Formula  System  Functional  Remark  Stable charge with the Fermi level at the VBM of amorphous InGaZnO4 [e]  Stable charge with the Fermi level at the CBM of amorphous InGaZnO4 [e]
defect complex of an oxygen vacancy and an added hydrogen atom near the a-SiO₂/a-InGaZnO₄ heterointerface  0.7 Å into the amorphous InGaZnO4 from interface 2  TASK  one site in one model; shallow levels aren't counted; the passivant doesn't stay bonded at the defect; includes a wider rearrangement of the stack; its depth differs with its charge  3  1
an O vacancy near the interface of amorphous Al2O3 on amorphous InGaZnO4  6.6 Å into the amorphous InGaZnO4 from interface 2  HISS  one site in one model; shallow levels aren't counted; includes a wider rearrangement of the stack; a lower structure may be missing  2  0.00